DFT results

| Crystal | Space group | Theory | Result |
|---|---|---|---|
| MgSb2S4 | Pnma, no. 62 | hybrid DFT (HSE06) | calculated minimum direct band gap 1.93 eV |
| CsRb4SnP3 | P2_1/c, no. 14 | hybrid DFT (HSE06) | calculated minimum direct band gap 1.55 eV |
| CH2O2F2 | C2/c | DFT (r2SCAN) | calculated minimum direct band gap 7.85 eV |
| Sr3PbS4 | Pm-3m, no. 221 | hybrid DFT (HSE06) | calculated minimum direct band gap 1.91 eV |
| Cu2HfTe3 | C2/m | hybrid DFT (HSE06) | calculated minimum direct band gap 0.38 eV; calculated E_g^SOC 0.15 eV; volumetric mass density 7.33 g cm⁻³; formation energy with respect to competing phases 75 meV/atom |
| Cs2NiInO4 | Cmc21 | r2SCAN+U | calculated minimum direct band gap 2.12 eV; calculated E_g^SOC 2.06 eV |
| InOBr | Pmmn | HSE06+D3 | calculated minimum direct band gap 3.61 eV; calculated E_g^SOC 3.32 eV; volumetric mass density 5.63 g cm⁻³; formation energy with respect to competing phases 1 meV/atom |
| Hg3Cd3Zn2S8 | R3m | hybrid DFT (HSE06) | calculated minimum direct band gap 1.56 eV |